Computed values

At the HISS level, the (100) face of Ag2 Ca1 Sn1 (#59) (12.2 Å thick film) shows a density of states within about 0.2 eV of the Fermi level of 0.137 states/eV per atom.
According to r2SCAN, In2B2PAs3 (Cm) has an energy of formation of 0.08 eV/atom.
At the PBEsol level, the (11-20) surface of Co2Pd3Ni (P3m1) (7.9 Å film) shows a net moment of 0.88 μB/atom.
According to r2SCAN, Al1 Mn1 Re1 (#107) has a density of 11.63 g/cm³, a mean distance to the nearest neighbour of 2.496 Å, a mean distance from Mn to its 8 nearest neighbours of 2.502 Å and a mean distance from Re to its 8 nearest neighbours of 2.573 Å.
At the PET-MAD-S 1.6 (machine-learned potential) level, a Hf_i^0 center in Al3 Hf12 Mg1 (#123) (supercell size: 32 atoms, reference: pure elements) shows a defect formation energy of 4.83 eV.
At the WC level, a v_La^0 center (next to 3 Ge and 3 Te) in Ge2 La6 S1 Te3 (#2) (36-atom supercell) shows a density of states within about 0.4 eV of the Fermi level of 0.398 states/eV per atom.
At the HSE06 level, Al2 Fe3 (#43) shows a net moment of 1.52 μB/atom.
At the optB86b-vdW level, the (11-20) face of V4 W1 (#166) (8.5 Å thick film) (remark: doubtful: it includes the strain energy of another functional's geometry) shows a surface energy of 2.88 J/m2.
At the r²SCAN+SOC level, K2Mo3As3 (P-6m2) shows a density of states within about 0.4 eV of the Fermi level of 0.485 states/eV per atom.
At the AM05 level, KAuS3 (C2/c) (remark: doubtful: it includes the strain energy of another functional's geometry) shows an energy of formation of -0.40 eV/atom.
According to HSE06, an O_F center (site 1 of 2) in post-perovskite NaCoF3 (1 out of 18) (remark: doubtful: the run may have ended in a false, metastable or unconverged electronic or spin state) has a substitution energy of 2.74 eV.
According to vdW-DF-cx, the (100) face of In1 N2 Sc1 (#51) (11.3 Å thick film) (remark: doubtful: it includes the strain energy of another functional's geometry) has a surface energy of 2.34 J/m2.
At the r2SCAN level, a v_Hf^0 center (site 2 of 2) in Hf3 Ir12 Sc1 (#123) (32-atom supercell) shows a mean outward shift of the defect site's first shell of neighbours of -0.107 Å and a largest shift of a host atom of 0.177 Å.
According to HSE06, the (11-20) surface of SrHOCl (P63mc) (6.2 Å film) has a computed band gap of 5.51 eV.
At the r2SCAN level, a v_Pd^0 center in Cd1 O4 Pd3 (#223) (32-atom supercell) shows a density of states within about 0.4 eV of the Fermi level of 0.255 states/eV per atom.
At the r2SCAN level, the (100) face of Ag3 Sn1 (#44) (9.4 Å thick film) (remark: doubtful) shows a density of states within about 0.2 eV of the Fermi level of 0.436 states/eV per atom.
According to r2SCAN, the (100) face of barite-type BaCrO4 (4.5 Å thick film) has an ionization energy of 7.03 eV.
According to LDA, a Mg_i^0 center in Mg1 Se1 Te3 Zn3 (#25) (supercell size: 32 atoms, reference: pure elements) (remark: doubtful: it includes the strain energy of another functional's geometry) has a defect formation energy of 0.79 eV.
At the DD-PBE0 level, a P_Al^0 center (site 1 of 5) in Al4 As1 P3 (#38) (32-atom supercell) shows a computed widest gap near the Fermi level of 0.793 eV and a computed gap between filled and empty levels of 0.280 eV.
At the r2SCAN level, a Mg_In^0 center in Au1 In1 La3 Mg2 Pt2 (#38) (36-atom supercell) shows a density of states within about 0.4 eV of the Fermi level of 0.670 states/eV per atom.
At the PET-MAD-S 1.6 (machine-learned potential) level, In3Al2P5 (Cm) shows a lowest optical phonon at the zone centre (negative if imaginary) of 64.89 cm⁻¹.
At the r2SCAN level, a v_Pd^0 center in Ga1 Mg1 Pd1 (#187) (36-atom supercell) shows a mean outward shift of the defect site's first shell of neighbours of -0.055 Å and a largest shift of a host atom of 0.055 Å.
At the HSEsol level, a Sc_Ga^0 center in Cu1 Ga2 Sc2 (#127) (30-atom supercell) shows a density of states within about 0.4 eV of the Fermi level of 0.452 states/eV per atom.
According to r²SCAN+D4, a v_Mg^0 center (site 2 of 3) in Mg5 O6 Zn1 (#164) (48-atom supercell) (remark: doubtful: the moment doesn't fit the electron count, so bands are partly filled on this k-mesh) has a net spin moment of the cell of 1.85 μB and a largest spin moment on one atom of 0.280 μB.
According to PBE0-1/3, vanadium on the tin site in Ag2 S3 Se1 Sn1 Sr1 (#1) (1 out of 4) (remark: doubtful) has a computed widest gap near the Fermi level of 2.035 eV.
At the HSE06@PBE level, the (001) face of Hf1 O5 Y2 (#63) (16.1 Å thick film) shows an electron affinity of 1.08 eV.
At the PET-OMat-S (machine-learned potential) level, a Ca_In center in hexagonal InGaO3 (#194) (1 out of 6) shows a substitution energy of -1.50 eV.
According to r2SCAN, a Pb_Al center (site 3 of 3) in Al3 As4 Ga3 Sb2 (#156) (1 out of 12) has a lattice constant a of 4.164 Å, a lattice constant c of 20.32 Å, a mean distance from the doped site to its 4 nearest neighbours of 2.788 Å and a change in volume per atom of 1.857 %.
At the PBEsol level, Al6 As4 Ga1 In1 P4 (#44) shows a computed band gap of 1.04 eV.
According to LDA, S5 Se3 Ta4 (#8) (remark: doubtful: it includes the strain energy of another functional's geometry) has an energy of mixing from TaSe2 and TaS2 in the R-3m structure of -0.760 meV/atom.
According to PET-MAD-S 1.6 (machine-learned potential), Mg2Pb2Se3Te (P1) has an energy of formation of -0.93 eV/atom.
According to r2SCAN, the (010) face of Ge1 Si1 (#8) (H-terminated 7.9 Å slab) has a distance between the film's outermost nuclei other than H of 5.883 Å and a shortest distance between two atoms other than H of 2.340 Å.